crystal & case & functional & remark & ²H NMR quadrupolar coupling parameter C_Q [MHz] & asymmetry ηQ of the quadrupole coupling tensor \\
\hline
amorphous In-Ga mixed oxide with a molar In-to-Ga ratio of 3:1 & H atom (neighbours Ga at 1.57 Å (which has 3 O); nearest O at 2.71 and 2.86 Å) at an O vacancy holding one H (charge +1; as H on metal; the missing O was bonded to 2 In and 1 Ga; nearest metals Ga at 1.8 Å, In at 2.6 Å, In at 2.6 Å, Ga at 2.9 Å and In at 3.6 Å) & HSE06 on r²SCAN geometries & such values missed their lab check, which had only other elements; a learned potential made the glass & 0.071 & 0.15 \\
amorphous In-Ga-Zn oxide (In:Ga:Zn = 1:2:1) & H atom (neighbours Ga at 1.58 Å (which has 3 O); nearest O at 2.49 and 2.67 Å) at an O vacancy holding one H (charge -1; as H on metal; the missing O was bonded to 1 In and 2 Ga; nearest metals Ga at 1.9 Å, In at 2.5 Å, Ga at 2.7 Å, In at 3.0 Å and In at 3.6 Å) & LAK on r²SCAN geometries & such values missed their lab check, which had only other elements; a learned potential made the glass; metals trap two of the electrons, and in HSE06 such forms are almost never as stable as charge +1; includes a lasting rearrangement of the glass & 0.071 & 0.04 \\
non-crystalline In–Ga–Zn oxide with [In]:[Ga]:[Zn] = 2:1:1 & H atom (of a hydroxyl; nearest O at 0.969 and 2.46 Å; its O has Zn at 1.99 Å (which has 4 O), In at 2.23 Å (6 O), In at 2.35 Å (7 O)) at interstitial H (charge -1; as a hydroxyl; nearest metals Zn at 2.3 Å, In at 2.6 Å, In at 2.7 Å, In at 3.0 Å and In at 3.0 Å) & LAK on r²SCAN geometries & such values missed their lab check, which had only other elements; a learned potential made the glass; it may ionize in a larger cell; metals trap two of the electrons, and in HSE06 such forms are almost never as stable as charge +1 & 0.293 & 0.04 \\
amorphous In-Ga-Zn oxide (In:Ga:Zn = 2:2:1) & H atom (of a hydroxyl; nearest O at 0.983 and 1.81 Å; its O has Zn at 1.98 Å (which has 4 O), In at 2.16 Å (5 O)) at interstitial H (charge -1; as a hydroxyl; nearest metals In at 2.5 Å, Zn at 2.5 Å, In at 2.9 Å, Zn at 3.0 Å and In at 3.2 Å) & HSE06 on r²SCAN geometries & such values missed their lab check, which had only other elements; a learned potential made the glass; metals trap two of the electrons, and in HSE06 such forms are almost never as stable as charge +1; includes a lasting rearrangement of the glass & 0.244 & 0.06 \\
non-crystalline In–Ga–Zn oxide with [In]:[Ga]:[Zn] = 1:4:1 & H atom (neighbours Ga at 1.56 Å (which has 3 O); nearest O at 2.40 and 2.61 Å) at interstitial H (charge -1; as H on metal; nearest metals Ga at 1.6 Å, Ga at 2.5 Å, In at 2.7 Å, Ga at 2.9 Å and Ga at 3.4 Å) & LAK on r²SCAN geometries & such values missed their lab check, which had only other elements; a learned potential made the glass; usually not the lowest form at this charge & 0.083 & 0.07 \\
amorphous In-Ga mixed oxide with a molar In-to-Ga ratio of 2:1 & H atom (neighbours In at 1.83 Å (which has 4 O), In at 1.98 Å (5 O); nearest O at 2.64 and 2.66 Å) at an O vacancy holding one H (charge +1; as H on metal; the missing O was bonded to 2 In and 1 Ga; nearest metals Ga at 1.9 Å, In at 2.0 Å, In at 2.1 Å, Ga at 3.4 Å and In at 3.6 Å) & HSE06 on r²SCAN geometries & such values missed their lab check, which had only other elements; a learned potential made the glass & 0.074 & 0.11 \\
amorphous InGaZnO4 (cooled at 3 K/ps) & H atom (neighbours Ga at 1.64 Å (which has 3 O), Zn at 1.71 Å (3 O); nearest O at 2.75 and 2.76 Å) at an O vacancy holding two H (charge 0; as two H on metals; the missing O was bonded to 1 In, 1 Ga and 2 Zn; nearest metals Ga at 1.9 Å, Zn at 2.2 Å, In at 2.4 Å, Zn at 2.5 Å and Ga at 3.5 Å) & r2SCAN & such values missed their lab check, which had only other elements; a learned potential made the glass & 0.078 & 0.27 \\
amorphous In2O3 & H atom (of a hydroxyl; nearest O at 0.978 and 2.22 Å; its O has In at 2.27 Å (which has 6 O), In at 2.33 Å (6 O)) at interstitial H (charge +1; as a hydroxyl; nearest metals In at 2.6 Å, In at 2.8 Å, In at 2.9 Å, In at 3.2 Å and In at 3.3 Å) & HSE06 on r²SCAN geometries & such values missed their lab check, which had only other elements; a learned potential made the glass & 0.267 & 0.04 \\
non-crystalline In–Ga–Zn oxide with [In]:[Ga]:[Zn] = 5:1:6 & H atom (of a hydroxyl; nearest O at 1.001 and 1.63 Å; its O has Zn at 2.06 Å (which has 4 O), Zn at 2.11 Å (4 O), In at 2.25 Å (6 O)) at interstitial H (charge +1; as a hydroxyl; nearest metals Zn at 2.4 Å, Zn at 2.5 Å, In at 2.5 Å, Zn at 2.5 Å and Ga at 2.6 Å) & HSE06 on r²SCAN geometries & such values missed their lab check, which had only other elements; a learned potential made the glass & 0.189 & 0.07 \\
amorphous Ga-Zn mixed oxide with a molar Ga-to-Zn ratio of 1:1 & H atom (of a hydroxyl; nearest O at 0.970 and 2.39 Å; its O has Ga at 1.91 Å (which has 5 O), Zn at 1.97 Å (3 O)) at interstitial H (charge -1; as a hydroxyl; nearest metals Ga at 2.4 Å, Zn at 2.4 Å, Zn at 2.7 Å, Zn at 3.1 Å and Zn at 3.2 Å) & HSE06 on r²SCAN geometries & such values missed their lab check, which had only other elements; a learned potential made the glass; metals trap two of the electrons, and in HSE06 such forms are almost never as stable as charge +1; includes a lasting rearrangement of the glass & 0.287 & 0.08 \\
non-crystalline In–Ga–Zn oxide with [In]:[Ga]:[Zn] = 3:2:1 & H atom (of a hydroxyl; nearest O at 0.970 and 1.96 Å; its O has Zn at 2.06 Å (which has 5 O), Ga at 2.11 Å (5 O), In at 2.49 Å (6 O)) at interstitial H (charge -1; as a hydroxyl; nearest metals Zn at 2.5 Å, Ga at 2.5 Å, In at 2.7 Å, In at 2.8 Å and Ga at 3.0 Å) & r2SCAN & such values missed their lab check, which had only other elements; a learned potential made the glass; metals trap two of the electrons, and in HSE06 such forms are almost never as stable as charge +1 & 0.275 & 0.06 \\
amorphous In-Ga mixed oxide with a molar In-to-Ga ratio of 1:1 & H atom (neighbours Ga at 1.60 Å (which has 3 O), In at 1.97 Å (5 O); nearest O at 2.50 and 2.67 Å) at an O vacancy holding two H (charge 0; as two H on metals; the missing O was bonded to 1 In and 2 Ga; nearest metals Ga at 1.8 Å, In at 2.1 Å, Ga at 2.9 Å, Ga at 3.0 Å and Ga at 3.3 Å) & r2SCAN & such values missed their lab check, which had only other elements; a learned potential made the glass; includes a lasting rearrangement of the glass & 0.079 & 0.26 \\